migration of the complex of substitutional Mg and a vacancy on Al sites along the Σ3 (112) symmetric tilt grain boundary about [1-10] in CsCl-structured IrAl | r2SCAN (remark: not checked against measurements) | segregation energy from the same defect in bulk IrAl (negative if bound): 0.32 eV